| Compound | Symmetry | System | Theory | Remark | Result |
|---|---|---|---|---|---|
| wurtzite-structure AlN containing 16.7 at.% zinc and 8.33 at.% tantalum relative to total cations | - | zero external stress, random alloy modelled by one Al₃₆Zn₈Ta₄N₄₈ SQS, no domain walls | DFT-HSE06 | the same calculation in r2SCAN+rVV10 missed its lab check | piezoelectric charge constant d33 6.7 pm/V; piezoelectric charge constant d31 -2.6 pm/V; piezoelectric charge constant d15 -2.6 pm/V; thin-film piezoelectric coefficient d33,f along c, substrate-clamped 4.87 pm/V |
| H-terminated Si(100)-(2×1), one H per dimer atom, after substituting Cl for 1.7 H per nm² | - | removal of one surface atom as SiCl(g), simulation cell with a 1.18 nm² cross-section parallel to the surface | r²SCAN+rVV10 | not checked against measurements; an upper bound | removal energy at the easiest site found, with any ligands taken from the surface 6.25 eV |
| aqueous cleavage of the Si-C bond of Si(OH)3-CH=CH2 (a cluster model of a low-k film, as made or after a plasma) by water | - | direct mechanism in pure water, no adduct, 3 extra explicit H2O | PBE0-D3(BJ)/SMD//B3LYP-D4 | this method missed its lab check | G_rel of the reactant complex (RC) at 25 °C, with the infinitely separated reactants set to zero 10.5 kJ mol⁻¹; Gibbs energy of the transition state relative to the separated reactants (Si-O forms, Si-C breaks and 4 H transfers, 25 °C) 159.1 kJ/mol; relative free energy of the product complex (PC) at 25 °C, with the sum of the isolated reactants set to zero -73.6 kJ mol⁻¹ |
| pair of neutral C and Zn atoms in vacuum | - | lowest-energy electronic solution found | scalar-relativistic r²SCAN | - | E(next) − E(lowest) for the electron configurations found at R = 1 Å 0.13 eV; E(next) − E(lowest) for the electron configurations found at R = 1.1 Å 0.44 eV; E(next) − E(lowest) for the electron configurations found at R = 1.2 Å 0.78 eV |
| TiSi2 | Cmcm | interstitial O | RPBE | not checked against measurements | relative formation energy of O (most stable site = 0) under extreme Ti-rich conditions, at which a native defect forms at no energy cost 1.25 eV; relative formation energy of O (most stable site = 0) under extreme Si-rich conditions, at which a native defect forms at no energy cost 1.16 eV; relative formation energy of O (most stable site = 0) at chemical potentials midway between the two limits 0.71 eV |
| polar o-phase (Pca21) Hf₀.₅Zr₀.₅O₂ (010) film with 6 layers of metal ions and vacuum on both sides | - | spontaneous polarization along c, Hf/Zr/Hf/Zr plane sequence, top and bottom surfaces each with 1 HCl added per 27 Å² | one-shot HSE06 on r²SCAN+rVV10 orbitals and geometries | not checked against measurements; sensitive to the arrangement of H; the k-mesh can miss a band edge | mean electron affinity χ of the two faces, referenced to the bulk conduction band minimum 3.22 eV |
| vacancy-compensated N-doped Hf₀.₅Zr₀.₅O₂ in the antipolar Pbca phase (anion sites 3.12% N, O sites 1.56% vacant) | - | 0 GPa, Hf₁₆Zr₁₆O₆₁N₂ quasirandom supercell, single configuration | DFT (LDA) | not checked against measurements | energy above the polar orthorhombic phase (Pca2_1) -12.2 meV per formula unit |
| InGaZnO4 | P2/m | Al on Ga's site next to a vacancy of O, with its cations ordered, on the O site with 2 Ga + 2 Zn neighbours at a mean 1.99 Å, net spin 1 μB at charge +1 and 0 μB at charge 0, in a metastable form at charge +1 | DFT-r2SCAN | one charge is never the lowest (negative U); the pair isn't bound at some charges; from an extrapolated curve; such barriers missed their lab check, and real ones can be far lower | classical hole-capture energy barrier from the crossing of the configuration-coordinate curves, initial charge 0 0.00 eV |
| diamond (carbon) | - | Sn_C center, growth conditions chosen to minimise the dopant's formation energy, chemical potentials of 0 eV (Sn) and 0.12 eV (C) referenced to the elements | r²SCAN with HSE06 band edges | not converged with the cell's size; not checked against measurements | ΔE_f(q = 0) with the Fermi energy at the VBM 14.31 eV; formation energy (E_F = E_g/2) 14.31 eV |
| polar o-phase (Pca21) ZrO₂ (100) film with 6 layers of metal ions and vacuum on both sides | - | biaxially strained by +1.5%, bare surfaces, polar axis [001] | HSE06 on r²SCAN+rVV10 geometries | not checked against measurements | ΔE_bulk of the parent crystal at the same strain vs. the strain-free m-phase (P21/c) 86.3 meV per cation |
| gaseous CFCl2Br⁺ | - | doublet, in loosely held pieces, cation of: bromodichlorofluoromethane | ωB97X-D3(BJ) | - | ZPE 0.297 eV; lowest harmonic frequency 55 cm^-1; highest harmonic frequency 1408 cm^-1 |
| a-In–Ga–Zn–O with cation ratio In:Ga:Zn = 3:1:1 | - | O atom (neighbours In at 2.09 Å (which has 5 O), In at 2.17 Å (5 O), In at 2.19 Å (5 O); 2.44 Å from the defect) at an O vacancy (charge +2; the missing O was bonded to 4 In; nearest metals In at 2.3 Å, In at 2.4 Å, In at 2.5 Å, In at 2.6 Å and In at 3.6 Å) | LAK on r²SCAN geometries | such values missed their lab check; a learned potential made the glass | C_Q (e²qQ/h) of ¹⁷O 6.33 MHz; EFG asymmetry parameter η 0.14 |
| gas-phase reaction SiH2Cl2 → SiHCl + HCl | - | - | transition-state theory on PBE0-D3(BJ) with Lindemann falloff | the same calculation in ωB97M-V missed its lab check on main-group rates; the saddle lies below the separated products | log10 of the first-order rate constant in s⁻¹ at 300 °C under 100 Pa of N₂ -12.1 |
| CH overlayer on Al₃Sc(111) with both Al and Sc exposed | - | 1.16 nm² of surface per periodic cell | rev-vdW-DF2 | not checked against measurements | average formation energy per adsorbate with respect to CH₄ and H₂ gases, 0.9 adsorbates/nm² 1.33 eV; average formation energy per adsorbate with respect to CH₄ and H₂ gases, 3.4 adsorbates/nm² 1.14 eV |
| reaction CuCl* + H* → Cu* + HCl* on Al-terminated θ-CuAl2(001) | - | - | rev-vdW-DF2 | this method missed its lab check; a lower minimum lies just before the saddle | barrier height from the separately adsorbed reactants 1.60 eV |
| 4H-silicon carbide | P6₃mc, No. 186 | (Oᵢ + F_C) complex, 4H polytype, charge 0, spin 1/2, on the quasi-cubic site of C, about Cs symmetry, nucleus: Si with 4 C at 1.88 to 1.92 Å, 2.85 Å from the atom with the most spin, mean of 2 alike | PBEsol on HSE06 geometries | probably depends on the cell's size | net unpaired spin inside the atomic Voronoi polyhedron 0.043 electrons |
| bare Ir(111) | - | C atom (bonded to 3 H and N; one of 3 alike) of intact adsorbed NMe3, coverage 0.98 per nm² | r²SCAN ΔSCF on r²SCAN+rVV10 geometries | its lab check passed, but had no case like this | E_B(C 1s) (E_F = 0, calibrated to one experimental line) 285.26 eV |
| Mo(110) (clean surface) | - | S atom (bonded to 2 C, and to Mo of the surface) of intact adsorbed thiophene, adsorption density 0.89 nm⁻² | r²SCAN+rVV10 | at best metastable, as a reacted form is lower | minimum S–C bond length 1.81 Å; longest S–C bond length 1.86 Å; d(S–Mo_surf) 2.46 Å; height above the topmost non-hydrogen atom of the adsorbate-free surface 2.4 Å |
| bare W(110) slab | - | reaction Ru(dmbd)(CO)3 → C9H9O3Ru* + H* (by C-H scission; Ru(dmbd)(CO)3 = tricarbonyl(2,3-dimethylbutadiene)ruthenium), 1.13 nm² supercell, gas pressure 10 Pa | transition-state theory on optB88-vdW//r²SCAN+rVV10 | r2SCAN+rVV10 missed its lab check on sticking probabilities; assumes that the H is carried off; with estimated vibrations | log10 of the net turnover frequency in s⁻¹ at 150 °C, neglecting competing reactions 2.3; log10 of the net turnover frequency in s⁻¹ at 250 °C, neglecting competing reactions 3.9; log10 of the net turnover frequency in s⁻¹ at 350 °C, neglecting competing reactions 4.1; log10 of the net turnover frequency in s⁻¹ at 450 °C, neglecting competing reactions 4.1 |
| Si atom adsorbed on the Si termination of ThSi₂-type LaSi₂(101) | - | without surface reconstruction | DFT-r2SCAN | not checked against measurements; its lowest form is Si vacancy plus 2 × Si adatom; another, rearranged cut of this plane is lower; this ideal face wouldn't be stable in equilibrium | ΔE_f^eff vs. stoichiometric bulk at 300 °C -1.08 eV |
| pair of neutral As and Cs atoms in vacuum | - | energies in the center-of-mass system, collision at zero impact parameter, lowest state found | scalar-relativistic PBE0 | not checked against measurements | closest-approach distance at 1 eV 2.279 Å; closest-approach distance at 3 eV 2.058 Å; closest-approach distance at 10 eV 1.786 Å; closest-approach distance at 30 eV 1.514 Å; closest-approach distance at 100 eV 1.199 Å; closest-approach distance at 300 eV 0.924 Å |
| a-In–Ga–Zn–O with cation ratio In:Ga:Zn = 5:1:3 | - | O atom (bonded to 2 In, 1 Ga and 1 Zn; 3.17 Å from the defect) at interstitial H (charge +1; as a hydroxyl; nearest metals In at 2.5 Å, In at 2.7 Å, Zn at 2.8 Å, In at 2.9 Å and In at 3.0 Å) | HSE06 on r²SCAN geometries | such values missed their lab check; a learned potential made the glass | C_Q (e²qQ/h) of ¹⁷O 3.18 MHz |
| H⁺ release from aqueous [VO₂(C₃H₄O₄)(H₂O)₃]⁺ with elimination of H₂O to form dissolved [VO(C₃H₂O₄)(OH)(H₂O)₂] | - | ligand, in any protonation state: malonate | PBE0-D3(BJ)/SMD//B3LYP-D4 with 12 explicit outer waters | the same calculation in ωB97M-V/SMD missed its lab check; the method's mean absolute error on like measurements is 2.2 log units | acid dissociation exponent at 25 °C -6.7 |
| gaseous Ga(vinyl) | - | name: vinylgallium | PBE0-D3(BJ)//ωB97X-D3(BJ) | not checked against measurements; more diffuse functions might bind the anion more; the ion is at best metastable | adiabatic electron affinity EA_ad 0.16 eV; vertical photodetachment energy of the anion 0.17 eV |